DFT results

1. association equilibrium [WO<sub>4</sub>]²⁻ + C<sub>6</sub>H<sub>6</sub>O<sub>2</sub> ⇄ [WO<sub>3</sub>(C<sub>6</sub>H<sub>4</sub>O<sub>2</sub>)(H<sub>2</sub>O)]²⁻ in aqueous medium, ligand, in any protonation state: catecholate: ωB97M-V/SMD//B3LYP-D4 with 12 explicit outer waters (remark: not checked against measurements, and ωB97M-V/SMD's mean absolute error on binding constants is 1.8 log units) log10 of the equilibrium constant at 25 °C 4.4, standard Gibbs energy of reaction at 25 °C -24.9 kJ/mol